DFT results

| Compound | Symmetry | Functional | Remark | Energy of mixing from Bi2Se3 and As2Se3 in the Pnma structure [meV/atom] |
|---|---|---|---|---|
| As3 Bi5 Se12 | Pm, #6 | r²SCANh | doubtful: it includes the strain energy of another functional's geometry | 26.68 |
| As5 Bi3 Se12 | Pm, #6 | PET-OMAD-S (machine-learned potential) | doubtful: the cell and its end members may not have kept one structure | 25.18 |